Computed values

compound & symmetry & system & method & remark & result \\
\hline
non-crystalline In–Ga–Zn oxide with [In]:[Ga]:[Zn] = 10:1:1 & - & O atom (bonded to 4 In; 2.93 Å from the defect) at an O vacancy holding one H (charge +1; as H on metal; the missing O was bonded to 4 In; nearest metals In at 2.2 Å, In at 2.2 Å, In at 2.3 Å, In at 2.3 Å and In at 3.4 Å) & LAK on r²SCAN geometries & such values missed their lab check; a learned potential made the glass & ¹⁷O NMR quadrupolar coupling parameter C_Q 1.13 MHz \\
a free-standing (100) film of 6 cation layers cut from polar orthorhombic (Pca21) ZrO2 & - & polar axis c, at +3% biaxial strain, bare & r²SCAN+rVV10 & not checked against measurements; it may have no barrier to the lower form; only metastable & surface energy per unit area (mean of both faces, relative to the equally strained crystal) 1.90 J m⁻²; total energy minus that of the strain-free bulk P21/c structure 655.8 meV per cation; energy relative to the most stable structure found for this film 123 meV per cation; absolute vacuum-level difference between the two surfaces 0.16 eV \\
disilicon dinitride oxide & Cmc2₁, orthorhombic & Al_Si–V_O pair, charge 0, spin 1/2, about C1 symmetry, nucleus: N with 2 Si at 1.69 to 1.70 Å and 1 Al at 1.80 Å, 3.88 Å from the atom with the most spin & PBEsol on HSE06 geometries & this charge is never the stable one & ¹⁴N isotropic hyperfine coupling constant 9.04 MHz; nitrogen-14 anisotropic hyperfine parameter (A∥ − a)/2 1.49 MHz; quadrupolar coupling constant CQ for nitrogen-14 -1.65 MHz; net spin within the atom's Voronoi cell 0.031 electrons \\
amorphous Ga-Zn mixed oxide with a molar Ga-to-Zn ratio of 2:1 & - & O atom (bonded to 2 Ga and 1 Zn; 3.02 Å from the defect) at interstitial H (charge -1; as H on metal; nearest metals Ga at 1.7 Å, Ga at 1.8 Å, Ga at 3.2 Å, Ga at 3.3 Å and Ga at 3.6 Å) & LAK on r²SCAN geometries & such values missed their lab check; a learned potential made the glass; usually not the lowest form at this charge; includes a lasting rearrangement of the glass & ¹⁷O NMR quadrupolar coupling parameter C_Q 4.46 MHz \\
CH₃C(CH₂)OH* on Rh(211) & - & - & rev-vdW-DF2 & - & shortest C–Rh bond length between adsorbate and surface 2.14 Å; shortest O–Rh bond length between adsorbate and surface 2.29 Å; longest C–C bond in the adsorbed species 1.50 Å; C-O bond length of the adsorbed species 1.43 Å \\
Ge(100)-(2×1), with one OH and one H on each dimer, and every OH on the same side of the row & - & band of the Ge-O stretch of O bonded to Ge and Hf (mixed with the Hf-O stretch of O bonded to Ge and Hf; the higher in wavenumber of 2 such; one mode per cell) at the reacting site after the step O-H* + Hf(NMe2)4 → O-Hf(NMe2)3* + HNMe2, 1.3 nm² cell & DFT-PBEsol & the product may have lower forms & d_avg of the bonds involved in the stretching mode 1.775 Å \\
aqueous complexation reaction [Sn(H₂O)₅]2+ + C₂H₇NO = [Sn(C₂H₈NO)(OH)(H₂O)₃]2+ + H₂O & - & ligand, in any protonation state: ethanolamine & LC-ωPBE-D3(BJ)/SMD//B3LYP-D4 with no outer waters & the same calculation in ωB97M-V/SMD missed its lab check; the method's mean absolute error on like measurements is 8.8 log units & log stability constant (log₁₀ K) at 25 °C 8.9 \\
nickel monosilicide & Pnma, orthorhombic & free-standing 1.84 nm thick (010) film, 11 atomic layers, with 3.5 H atoms/nm² adsorbed in an ordered layer on the top face, 300 K, current along [100] & DFT-r2SCAN & not checked against measurements & ballistic electrical conductance per unit transverse length 12.0 G₀/nm; conductance per unit cross-section in the ballistic limit 0.505 ×10¹⁵ S/m²; ballistic conductance per unit area normalised by its bulk value 0.780; σ/σ_bulk in the constant relaxation time approximation with τ = τ_bulk 0.572; ballistic conductance normalized to the clean-film value in the same crystallographic direction 0.828 \\